Relaxed structures from a DFT study of Mg on Al's site next to interstitial Cu in Al2O3 (R-3c)

They can include metastable forms and reference structures, such as a clean host or a free molecule. Learned potentials proposed many of the starting structures, and made any amorphous part.

A periodic cell (Al75CuMgO114, charge +1, net moment 1 μB), relaxed in HSE06:
191
Lattice="4.7529 10.9763 -4.3267 7.1293 -9.6043 -4.3267 -11.8822 -1.372 -4.3267" pbc="T T T"
O -0.727 -1.49 -11.899
O 1.645 0.103 -11.899
O -0.921 1.371 -11.893
Al -0.002 -0.002 -11.057
Al 0.004 -2.741 -10.577
Al -2.376 1.375 -10.579
Al 2.388 1.358 -10.601
O 3.184 2.814 -9.873
O 0.858 4.077 -9.856
O -1.644 -5.36 -9.718
O -3.835 -4.102 -9.733
O 0.926 -4.115 -9.748
O 3.098 -2.853 -9.733
O -1.648 -2.848 -9.743
O -4.023 -1.259 -9.737
O 0.727 -1.257 -9.738
O 5.478 -1.263 -9.733
O -1.452 0.006 -9.736
O 3.3 -0.005 -9.735
O 5.492 1.248 -9.739
O -4.024 1.259 -9.736
O 0.741 1.27 -9.724
O -1.663 2.857 -9.732
O -3.834 4.119 -9.734
O -1.654 5.378 -9.731
Al -4.767 -5.473 -8.896
Al 0.019 -5.483 -8.902
Al -2.374 -1.367 -8.897
Al 2.374 -1.37 -8.896
Al 7.122 -1.363 -8.886
Al -4.74 2.742 -8.89
Al 4.766 2.739 -8.937
Al -0.013 2.761 -8.922
Al -2.378 6.861 -8.894
Mg 2.405 4.114 -8.711
Al -4.768 -8.233 -8.403
Al -2.369 -4.102 -8.406
Al 2.378 -4.11 -8.414
Al -4.752 0.001 -8.416
Al -0.006 0.005 -8.42
Al 4.752 0.002 -8.418
Al 9.507 -0.003 -8.414
Al -2.379 4.12 -8.415
Al -4.757 8.226 -8.412
O -0.913 -9.638 -7.606
O -3.103 -8.359 -7.614
O -5.51 -6.739 -7.598
O -0.714 -6.739 -7.618
O -3.31 -5.482 -7.613
O 1.464 -5.484 -7.579
O -5.484 -4.219 -7.57
O -0.703 -4.202 -7.605
O 4.023 -4.223 -7.571
O -3.101 -2.629 -7.568
O 1.653 -2.629 -7.572
O 6.389 -2.623 -7.562
O -5.678 -1.368 -7.573
O -0.922 -1.364 -7.576
O 3.827 -1.362 -7.565
O 8.582 -1.372 -7.575
O -3.107 -0.112 -7.575
O 1.639 -0.124 -7.572
O 6.401 -0.112 -7.572
O -5.481 1.486 -7.578
O -0.732 1.488 -7.568
O 4.021 1.498 -7.57
O 8.789 1.478 -7.574
O -3.296 2.745 -7.571
O 6.242 2.725 -7.583
O -5.471 4.005 -7.57
O -0.717 4.005 -7.559
O 4.143 4.02 -7.587
O 8.781 4 -7.574
O -7.868 5.585 -7.584
O -3.103 5.6 -7.567
O -5.678 6.851 -7.577
O -0.934 6.874 -7.57
O -3.111 8.117 -7.572
O 1.457 2.718 -7.51
O 1.609 5.601 -7.508
Al -2.374 -6.861 -6.832
Al 4.828 5.516 -6.759
Al -7.134 -6.86 -6.736
Al 2.378 -6.862 -6.737
Al -4.753 -2.74 -6.732
Al 0.002 -2.734 -6.739
Al 4.744 -2.738 -6.724
Al 9.503 -2.723 -6.711
Al 2.381 1.304 -6.732
Al -7.115 1.365 -6.717
Al -2.393 1.365 -6.734
Al 7.153 1.358 -6.736
Al -4.751 5.487 -6.727
Al -0.076 5.518 -6.711
Al -2.371 9.6 -6.738
Cu 2.376 4.118 -6.517
Al 2.381 -9.608 -6.255
Al -4.769 -5.491 -6.27
Al 0.014 -5.469 -6.279
Al -2.375 -1.367 -6.255
Al 4.833 2.741 -6.28
Al 2.345 6.919 -6.254
Al 4.749 -5.484 -6.243
Al -7.131 -1.379 -6.248
Al 2.374 -1.387 -6.249
Al 7.123 -1.369 -6.244
Al -4.749 2.744 -6.247
Al -0.05 2.702 -6.231
Al -2.4 6.875 -6.247
Al 7.148 6.867 -6.25
Al -9.508 2.745 -6.099
O -1.644 -5.513 -5.543
O 3.109 -8.124 -5.415
O 0.932 -6.853 -5.425
O 5.667 -6.866 -5.409
O 3.11 -5.598 -5.41
O 7.84 -5.604 -5.387
O -8.78 -4.006 -5.405
O -4.025 -4.018 -5.4
O 0.735 -3.998 -5.408
O 5.475 -3.993 -5.412
O -6.208 -2.746 -5.41
O -1.446 -2.726 -5.411
O 3.296 -2.738 -5.404
O -8.784 -1.492 -5.419
O -4.023 -1.489 -5.412
O 0.732 -1.479 -5.407
O 5.475 -1.476 -5.405
O -6.399 0.107 -5.419
O -1.649 0.115 -5.412
O 3.102 0.129 -5.407
O -8.576 1.36 -5.392
O -3.836 1.366 -5.412
O 0.93 1.369 -5.384
O 5.678 1.371 -5.411
O -6.393 2.628 -5.415
O -1.669 2.63 -5.401
O 3.12 2.701 -5.397
O -4.026 4.23 -5.408
O 5.482 4.239 -5.398
O -1.471 5.493 -5.401
O 3.23 5.468 -5.387
O 0.712 6.742 -5.387
O 5.467 6.737 -5.417
O 3.106 8.345 -5.408
O 0.924 9.599 -5.413
O 0.686 4.189 -5.308
Al 4.753 -8.238 -4.568
Al -2.356 -4.105 -4.61
Al 2.385 -4.116 -4.57
Al -9.512 -0.019 -4.572
Al -4.753 -0.006 -4.571
Al -0.012 -0.011 -4.56
Al 4.758 0.004 -4.563
Al -2.392 4.114 -4.555
Al 4.752 8.231 -4.563
Al 2.344 4.119 -4.259
Al 2.391 -6.867 -4.101
Al -4.753 -2.744 -4.095
Al 0.005 -2.746 -4.092
Al 4.752 -2.736 -4.083
Al 2.355 1.337 -4.057
Al -7.122 1.358 -4.083
Al -2.383 1.371 -4.086
Al -0.035 5.504 -4.054
Al 4.783 5.484 -4.071
O 1.686 -5.372 -3.253
O -3.101 -2.857 -3.25
O -5.475 -1.265 -3.25
O -3.298 -0.002 -3.25
O 4.016 1.275 -3.256
O -0.931 -4.135 -3.248
O 3.836 -4.105 -3.243
O 1.645 -2.861 -3.239
O -0.73 -1.267 -3.245
O 4.019 -1.252 -3.247
O 1.447 -0.016 -3.237
O -5.478 1.254 -3.248
O -0.732 1.256 -3.247
O 1.656 2.826 -3.177
O -3.108 2.855 -3.247
O -0.931 4.115 -3.227
O 3.836 4.137 -3.191
O 1.613 5.38 -3.171
Al -2.377 -1.359 -2.408
Al 2.374 -1.38 -2.398
Al -0.024 2.73 -2.38
Al -0.003 -0.01 -1.917
O 0.918 -1.381 -1.079
O -1.65 -0.116 -1.083
O 0.717 1.473 -1.081

A periodic cell (Al75CuMgO114), relaxed in HSE06:
191
Lattice="4.7529 10.9763 -4.3267 7.1293 -9.6043 -4.3267 -11.8822 -1.372 -4.3267" pbc="T T T"
O -0.729 -1.484 -11.9
O -0.929 1.373 -11.886
O 1.659 0.094 -11.845
Al -0.015 -0.007 -11.044
Al 0.001 -2.748 -10.575
Al -2.38 1.374 -10.575
Al 2.376 1.372 -10.465
O -1.646 -5.362 -9.734
O -3.831 -4.112 -9.732
O 0.921 -4.119 -9.735
O -1.648 -2.851 -9.738
O 3.1 -2.863 -9.742
O -4.022 -1.261 -9.738
O 0.72 -1.267 -9.737
O 5.486 -1.263 -9.738
O -1.461 -0.004 -9.738
O 3.305 -0.01 -9.722
O -4.021 1.261 -9.735
O 0.715 1.258 -9.722
O 5.489 1.257 -9.737
O -1.653 2.862 -9.742
O 3.108 2.868 -9.722
O -3.832 4.112 -9.734
O 0.919 4.125 -9.737
O -1.652 5.378 -9.735
Al -4.757 -5.48 -8.889
Al 0.002 -5.484 -8.891
Al -2.378 -1.373 -8.893
Al 2.372 -1.386 -8.898
Al 7.13 -1.373 -8.893
Al -4.751 2.741 -8.893
Al 4.767 2.748 -8.898
Al -0.011 2.755 -8.898
Al -2.374 6.856 -8.891
Al -4.774 -8.221 -8.399
Al -2.373 -4.116 -8.415
Al 2.376 -4.119 -8.414
Al -4.75 -0.007 -8.417
Al -0.012 0 -8.408
Al 4.758 -0.01 -8.408
Al 9.504 0.003 -8.415
Al -2.379 4.118 -8.414
Al 2.382 4.126 -8.408
Al -4.752 8.208 -8.399
O -5.488 -6.744 -7.566
O -0.723 -6.743 -7.56
O -3.297 -5.487 -7.573
O 1.457 -5.489 -7.573
O -5.482 -4.232 -7.571
O -0.726 -4.227 -7.574
O 4.018 -4.228 -7.57
O -3.095 -2.637 -7.572
O 1.646 -2.64 -7.576
O 6.405 -2.631 -7.573
O -5.641 -1.397 -7.576
O -0.923 -1.372 -7.571
O 3.839 -1.401 -7.602
O 8.583 -1.361 -7.572
O -3.105 -0.116 -7.573
O 1.65 -0.125 -7.611
O 6.402 -0.113 -7.571
O -5.454 1.489 -7.571
O -0.757 1.492 -7.602
O 4.035 1.492 -7.611
O 8.775 1.485 -7.574
O -3.294 2.75 -7.57
O 1.443 2.749 -7.611
O 6.216 2.746 -7.576
O -5.481 4.003 -7.571
O -0.734 4.01 -7.576
O 4.046 4.026 -7.602
O 8.777 4.007 -7.573
O -7.854 5.601 -7.571
O -3.106 5.598 -7.573
O 1.65 5.601 -7.571
O -5.675 6.852 -7.566
O -0.922 6.857 -7.574
O -3.102 8.113 -7.56
O -0.911 -9.587 -7.518
O -3.125 -8.344 -7.518
Al 2.376 1.372 -6.802
Al -7.134 -6.858 -6.729
Al 2.38 -6.858 -6.729
Al -2.376 -6.844 -6.717
Al -4.735 -2.757 -6.733
Al -0.001 -2.745 -6.73
Al 4.756 -2.746 -6.734
Al 9.507 -2.722 -6.733
Al -7.081 1.394 -6.732
Al -2.38 1.369 -6.734
Al 7.13 1.372 -6.73
Al -4.753 5.484 -6.729
Al -0.001 5.489 -6.73
Al 4.752 5.492 -6.734
Al -2.364 9.595 -6.717
Al -7.078 -1.38 -6.257
Al 2.384 -1.384 -6.27
Al -0.014 2.743 -6.27
Al -9.525 2.792 -6.257
Al 4.758 2.757 -6.27
Al 2.378 -9.601 -6.248
Al -4.757 -5.488 -6.248
Al 0.003 -5.487 -6.249
Al 4.738 -5.476 -6.249
Al -2.377 -1.373 -6.249
Al 7.129 -1.372 -6.249
Al -4.735 2.751 -6.249
Al 7.126 6.841 -6.249
Al -2.377 6.856 -6.249
Al 2.376 6.86 -6.249
O 3.17 0.073 -5.53
O 0.854 1.334 -5.53
O 3.104 2.709 -5.53
O 3.106 -8.119 -5.408
O 0.928 -6.86 -5.415
O 5.66 -6.851 -5.408
O -1.65 -5.594 -5.411
O 3.1 -5.598 -5.407
O 7.847 -5.599 -5.388
O -8.78 -4.021 -5.408
O -4.022 -4.008 -5.411
O 0.726 -4.009 -5.409
O 5.479 -4.003 -5.407
O -6.198 -2.755 -5.407
O 3.297 -2.75 -5.409
O -1.458 -2.747 -5.412
O -4.022 -1.487 -5.405
O 0.728 -1.494 -5.42
O 5.487 -1.491 -5.408
O -6.396 0.12 -5.388
O -1.659 0.11 -5.408
O -3.831 1.373 -5.407
O 5.682 1.377 -5.42
O -6.387 2.639 -5.408
O -1.654 2.636 -5.409
O -4.022 4.23 -5.407
O 0.718 4.233 -5.42
O 5.486 4.23 -5.409
O -1.458 5.492 -5.409
O 3.301 5.497 -5.408
O 5.48 6.747 -5.407
O 0.726 6.752 -5.412
O 3.1 8.342 -5.405
O 0.916 9.602 -5.411
O -8.726 -1.518 -5.332
O -8.582 1.435 -5.332
Al 4.748 -8.233 -4.564
Al -2.377 -4.115 -4.566
Al 2.372 -4.117 -4.567
Al -4.744 -0.001 -4.562
Al 0 0 -4.59
Al 4.752 0 -4.59
Al -2.376 4.12 -4.567
Al 2.376 4.115 -4.59
Al 4.747 8.224 -4.562
Al -9.506 0 -4.324
Mg 2.376 1.372 -4.328
Al 2.379 -6.859 -4.087
Al -4.755 -2.747 -4.088
Al -0.008 -2.743 -4.09
Al 4.75 -2.742 -4.089
Al -7.11 1.385 -4.072
Al -2.374 1.373 -4.089
Al 0.005 5.494 -4.09
Al 4.752 5.485 -4.089
O 1.652 -5.383 -3.243
O -0.925 -4.114 -3.246
O 3.831 -4.116 -3.244
O -3.113 -2.862 -3.245
O 1.64 -2.882 -3.244
O -5.481 -1.262 -3.247
O -0.766 -1.277 -3.249
O 4.019 -1.255 -3.243
O 1.395 -0.112 -3.245
O -3.301 0.002 -3.244
O -5.474 1.264 -3.239
O -0.72 1.263 -3.243
O 4.152 1.264 -3.245
O -3.104 2.856 -3.244
O 1.582 2.963 -3.245
O -0.94 4.137 -3.244
O 3.83 4.108 -3.243
O 1.653 5.418 -3.249
Al -2.397 -1.382 -2.406
Al 2.371 -1.426 -2.405
Al -0.044 2.775 -2.405
Cu 2.376 1.372 -2.184
Al -0.033 -0.041 -1.93
O 0.925 -1.381 -1.061
O -1.664 -0.116 -1.08
O 0.671 1.455 -1.005

A periodic cell (Al75CuMgO114, charge +1, net moment 1 μB), relaxed in DD-r2SCAN (32.2% exact exchange):
191
Lattice="4.7188 10.8976 -4.2966 7.0782 -9.5354 -4.2966 -11.797 -1.3622 -4.2966" pbc="T T T"
O -0.722 -1.474 -11.816
O 1.634 0.1 -11.82
O -0.916 1.362 -11.813
Al -0.001 -0.002 -10.982
Al 0.004 -2.723 -10.501
Al 2.369 1.343 -10.531
Al -2.361 1.363 -10.506
O 3.159 2.789 -9.804
O 0.847 4.043 -9.793
O -3.809 -4.072 -9.664
O 0.922 -4.086 -9.675
O -1.638 -2.826 -9.67
O 3.08 -2.834 -9.664
O 0.721 -1.254 -9.669
O 5.441 -1.256 -9.665
O -3.998 -1.25 -9.668
O -1.448 0.001 -9.67
O 3.275 -0.007 -9.667
O 0.729 1.248 -9.67
O 5.452 1.238 -9.67
O -3.998 1.251 -9.669
O -1.65 2.833 -9.665
O -3.806 4.09 -9.666
O -1.641 5.339 -9.664
O -1.632 -5.322 -9.647
Al -0.008 2.727 -8.862
Al 4.726 2.716 -8.873
Al -4.732 -5.434 -8.834
Al 0.019 -5.444 -8.836
Al -2.362 -1.358 -8.832
Al 2.356 -1.365 -8.834
Al 7.072 -1.351 -8.823
Al -4.707 2.725 -8.825
Al -2.359 6.811 -8.831
Mg 2.37 4.068 -8.653
Al 2.363 -4.084 -8.354
Al -4.72 0.001 -8.357
Al -0.011 -0.003 -8.366
Al 4.717 0.001 -8.361
Al 9.44 0.002 -8.354
Al -2.359 4.087 -8.358
Al -4.718 8.167 -8.355
Al -4.734 -8.174 -8.348
Al -2.352 -4.073 -8.346
O -0.905 -9.57 -7.553
O -3.081 -8.299 -7.563
O -0.71 -6.692 -7.562
O -3.286 -5.443 -7.559
O -5.472 -6.691 -7.548
O 1.455 -5.447 -7.523
O -5.446 -4.188 -7.517
O -0.699 -4.174 -7.547
O 3.998 -4.193 -7.519
O -3.082 -2.613 -7.513
O 1.642 -2.617 -7.517
O 6.344 -2.603 -7.51
O -5.639 -1.358 -7.52
O -0.917 -1.359 -7.521
O 3.801 -1.353 -7.512
O 8.521 -1.36 -7.52
O -3.09 -0.115 -7.521
O 1.623 -0.133 -7.523
O 6.352 -0.108 -7.519
O -5.443 1.475 -7.524
O -0.743 1.464 -7.52
O 3.987 1.49 -7.519
O 8.721 1.469 -7.522
O -3.273 2.725 -7.518
O 1.419 2.658 -7.5
O 6.185 2.712 -7.528
O -5.432 3.979 -7.515
O -0.712 3.975 -7.508
O 4.077 4 -7.51
O 8.714 3.973 -7.522
O -7.805 5.557 -7.515
O -3.077 5.558 -7.513
O -5.632 6.806 -7.522
O -0.921 6.822 -7.517
O -3.084 8.059 -7.519
O 1.615 5.544 -7.444
Al -2.359 -6.813 -6.782
Al -7.083 -6.812 -6.688
Al 2.361 -6.813 -6.687
Al -4.72 -2.721 -6.683
Al 0.003 -2.718 -6.689
Al 4.711 -2.718 -6.677
Al 9.436 -2.7 -6.66
Al 2.351 1.29 -6.703
Al -7.063 1.356 -6.667
Al -2.38 1.351 -6.687
Al 7.097 1.352 -6.688
Al -4.714 5.449 -6.679
Al -0.07 5.477 -6.667
Al 4.793 5.485 -6.692
Al -2.353 9.53 -6.69
Cu 2.361 4.087 -6.477
Al 2.364 -9.539 -6.211
Al -4.735 -5.452 -6.228
Al 0.011 -5.433 -6.232
Al 4.716 -5.444 -6.202
Al -7.079 -1.368 -6.207
Al -2.358 -1.361 -6.21
Al 2.356 -1.378 -6.206
Al 7.071 -1.358 -6.201
Al -4.715 2.726 -6.203
Al -0.05 2.673 -6.208
Al 4.794 2.723 -6.23
Al -2.378 6.823 -6.204
Al 7.1 6.821 -6.205
Al 2.342 6.871 -6.194
Al -9.438 2.726 -6.058
O -1.635 -5.481 -5.495
O 3.084 -8.065 -5.376
O 0.918 -6.804 -5.379
O 5.626 -6.815 -5.374
O 3.086 -5.557 -5.372
O 7.785 -5.562 -5.351
O -8.712 -3.975 -5.368
O -3.994 -3.994 -5.357
O 0.729 -3.971 -5.368
O 5.437 -3.965 -5.377
O -6.162 -2.727 -5.373
O -1.437 -2.711 -5.369
O 3.272 -2.719 -5.367
O -8.718 -1.478 -5.383
O -3.993 -1.48 -5.371
O 0.727 -1.469 -5.369
O 5.435 -1.464 -5.368
O -6.351 0.105 -5.38
O -1.639 0.111 -5.372
O 3.078 0.134 -5.376
O -8.514 1.35 -5.354
O -3.809 1.357 -5.373
O 0.922 1.359 -5.353
O 5.633 1.363 -5.372
O -6.345 2.61 -5.373
O -1.652 2.611 -5.366
O 3.086 2.704 -5.374
O -3.993 4.198 -5.369
O 5.443 4.21 -5.358
O -1.449 5.449 -5.364
O 5.441 6.7 -5.373
O 3.088 8.293 -5.366
O 0.917 9.53 -5.375
O 0.718 4.157 -5.302
O 3.234 5.465 -5.305
O 0.712 6.693 -5.348
Al -2.336 -4.082 -4.568
Al 4.717 -8.176 -4.536
Al 2.366 -4.085 -4.536
Al -9.443 -0.019 -4.541
Al -4.718 -0.006 -4.537
Al -0.012 -0.011 -4.529
Al 4.72 0.005 -4.532
Al -2.37 4.082 -4.525
Al 4.723 8.18 -4.526
Al 2.347 4.106 -4.228
Al 2.37 -6.815 -4.071
Al -4.715 -2.725 -4.065
Al 0.005 -2.726 -4.062
Al 4.717 -2.716 -4.056
Al -7.071 1.348 -4.054
Al -2.364 1.36 -4.059
Al 2.336 1.334 -4.036
Al -0.029 5.469 -4.028
Al 4.745 5.458 -4.038
O 1.668 -5.334 -3.226
O -0.921 -4.103 -3.216
O 3.809 -4.076 -3.22
O -3.077 -2.843 -3.221
O 1.635 -2.838 -3.217
O -5.435 -1.258 -3.226
O -0.725 -1.258 -3.222
O 3.989 -1.242 -3.227
O -3.273 -0.002 -3.226
O 1.438 -0.013 -3.218
O -5.44 1.246 -3.223
O -0.725 1.249 -3.226
O 3.985 1.271 -3.238
O -3.083 2.834 -3.224
O 1.647 2.813 -3.162
O -0.914 4.085 -3.214
O 3.814 4.11 -3.16
O 1.603 5.346 -3.148
Al 2.357 -1.367 -2.382
Al -2.359 -1.349 -2.389
Al -0.02 2.713 -2.366
Al -0.003 -0.007 -1.905
O 0.914 -1.367 -1.073
O -1.639 -0.111 -1.076
O 0.714 1.464 -1.077

A periodic cell (Al75CuMgO114), relaxed in DD-r2SCAN (32.2% exact exchange):
191
Lattice="4.7188 10.8976 -4.2966 7.0782 -9.5354 -4.2966 -11.797 -1.3622 -4.2966" pbc="T T T"
O -0.724 -1.472 -11.817
O 1.646 0.093 -11.763
O -0.921 1.363 -11.804
Al -0.014 -0.007 -10.966
Al 0.001 -2.728 -10.502
Al -2.363 1.364 -10.502
Al 2.359 1.362 -10.397
O -1.633 -5.325 -9.666
O -3.805 -4.083 -9.664
O 0.913 -4.09 -9.667
O -1.636 -2.83 -9.669
O 3.078 -2.841 -9.674
O -3.993 -1.253 -9.67
O 0.716 -1.259 -9.669
O 5.447 -1.254 -9.67
O -1.451 -0.004 -9.67
O 3.281 -0.01 -9.654
O 0.71 1.249 -9.654
O 5.45 1.249 -9.669
O -3.992 1.252 -9.667
O -1.641 2.841 -9.674
O 3.086 2.846 -9.654
O -3.805 4.082 -9.666
O 0.911 4.095 -9.669
O -1.64 5.339 -9.667
Al -4.723 -5.441 -8.826
Al 0.002 -5.445 -8.828
Al -2.361 -1.363 -8.83
Al 2.355 -1.376 -8.835
Al 7.079 -1.363 -8.83
Al -4.716 2.721 -8.83
Al -0.011 2.734 -8.835
Al 4.732 2.728 -8.835
Al -2.358 6.807 -8.828
Al -2.356 -4.087 -8.357
Al 2.359 -4.09 -8.356
Al -4.716 -0.008 -8.359
Al -0.011 0 -8.35
Al 4.723 -0.01 -8.35
Al 9.435 0.003 -8.357
Al -2.362 4.088 -8.356
Al 2.365 4.095 -8.35
Al -4.739 -8.164 -8.341
Al -4.718 8.151 -8.341
O 1.638 -0.123 -7.557
O 4.005 1.48 -7.557
O 1.433 2.729 -7.557
O -0.905 -9.518 -7.466
O -3.102 -8.284 -7.466
O -5.448 -6.697 -7.513
O -0.719 -6.696 -7.507
O 1.447 -5.45 -7.52
O -3.273 -5.448 -7.52
O -5.443 -4.201 -7.517
O -0.721 -4.196 -7.521
O 3.988 -4.197 -7.517
O -3.073 -2.619 -7.519
O 1.634 -2.622 -7.523
O 6.358 -2.613 -7.52
O -5.6 -1.387 -7.522
O -0.916 -1.362 -7.518
O 3.812 -1.391 -7.548
O 8.522 -1.352 -7.519
O -3.083 -0.114 -7.52
O 6.355 -0.112 -7.518
O -5.415 1.477 -7.518
O -0.752 1.48 -7.548
O 8.712 1.474 -7.521
O -3.27 2.73 -7.517
O 6.172 2.726 -7.523
O -5.442 3.975 -7.518
O -0.729 3.982 -7.523
O 4.016 3.997 -7.548
O 8.714 3.979 -7.52
O -7.798 5.56 -7.517
O -3.085 5.557 -7.52
O 1.637 5.56 -7.518
O -5.634 6.803 -7.513
O -0.915 6.808 -7.521
O -3.08 8.056 -7.507
Al 2.359 1.362 -6.75
Al -7.082 -6.809 -6.681
Al -2.359 -6.796 -6.669
Al 2.362 -6.809 -6.681
Al -4.701 -2.737 -6.685
Al -0.001 -2.726 -6.683
Al 4.722 -2.726 -6.686
Al 9.439 -2.703 -6.685
Al -7.029 1.384 -6.684
Al -2.363 1.359 -6.686
Al 7.078 1.362 -6.683
Al -4.719 5.444 -6.681
Al -0.001 5.449 -6.683
Al 4.717 5.452 -6.686
Al -2.347 9.527 -6.669
Al 2.361 -9.532 -6.205
Al -4.723 -5.449 -6.205
Al 0.003 -5.448 -6.205
Al 4.703 -5.437 -6.206
Al -7.028 -1.371 -6.213
Al -2.359 -1.363 -6.206
Al 2.366 -1.374 -6.227
Al 7.078 -1.362 -6.206
Al -4.701 2.731 -6.206
Al -0.014 2.723 -6.227
Al 4.724 2.736 -6.227
Al -9.456 2.772 -6.213
Al -2.36 6.807 -6.205
Al 2.358 6.81 -6.206
Al 7.074 6.792 -6.206
O 3.146 0.072 -5.49
O 0.848 1.325 -5.49
O 3.082 2.689 -5.49
O 3.084 -8.062 -5.37
O 0.921 -6.811 -5.377
O 5.62 -6.802 -5.37
O -1.638 -5.553 -5.373
O 3.078 -5.557 -5.369
O 7.791 -5.558 -5.351
O -8.717 -3.992 -5.37
O -3.993 -3.98 -5.373
O 0.72 -3.981 -5.371
O 5.44 -3.976 -5.369
O -6.154 -2.735 -5.369
O -1.449 -2.728 -5.374
O 3.272 -2.73 -5.371
O -3.993 -1.476 -5.367
O 0.722 -1.484 -5.382
O 5.447 -1.48 -5.37
O -6.351 0.117 -5.351
O -1.646 0.108 -5.37
O -3.804 1.363 -5.369
O 5.642 1.367 -5.382
O -6.342 2.62 -5.37
O -1.642 2.617 -5.371
O -3.993 4.199 -5.369
O 0.713 4.202 -5.382
O 5.446 4.199 -5.371
O -1.449 5.452 -5.371
O 3.276 5.457 -5.37
O 0.721 6.704 -5.374
O 5.441 6.699 -5.369
O 3.078 8.282 -5.367
O 0.909 9.534 -5.373
O -8.666 -1.502 -5.296
O -8.523 1.419 -5.296
Al 0.002 -0.001 -4.556
Al 4.717 0.002 -4.556
Al 2.357 4.084 -4.556
Al 4.714 -8.174 -4.531
Al -2.36 -4.086 -4.533
Al 2.355 -4.088 -4.534
Al -4.71 -0.001 -4.529
Al -2.359 4.09 -4.534
Al 4.713 8.165 -4.529
Al -9.438 0 -4.299
Mg 2.359 1.362 -4.295
Al 2.361 -6.81 -4.059
Al -4.721 -2.728 -4.06
Al -0.009 -2.724 -4.062
Al 4.716 -2.722 -4.061
Al -2.356 1.363 -4.061
Al 4.717 5.445 -4.061
Al 0.004 5.455 -4.062
Al -7.06 1.374 -4.044
O 1.639 -5.345 -3.22
O -0.918 -4.085 -3.223
O 3.804 -4.086 -3.221
O 1.627 -2.861 -3.221
O -3.091 -2.841 -3.222
O -5.442 -1.253 -3.224
O -0.761 -1.269 -3.226
O 3.989 -1.247 -3.219
O 1.386 -0.111 -3.224
O -3.276 0.002 -3.221
O -5.435 1.255 -3.216
O -0.716 1.255 -3.219
O 4.12 1.256 -3.224
O -3.082 2.835 -3.221
O 1.57 2.94 -3.224
O -0.933 4.107 -3.221
O 3.803 4.078 -3.219
O 1.64 5.379 -3.226
Al -2.38 -1.372 -2.388
Al 2.353 -1.416 -2.388
Al -0.044 2.756 -2.388
Cu 2.359 1.362 -2.177
Al -0.033 -0.04 -1.917
O 0.917 -1.371 -1.054
O -1.651 -0.115 -1.072
O 0.672 1.444 -0.999
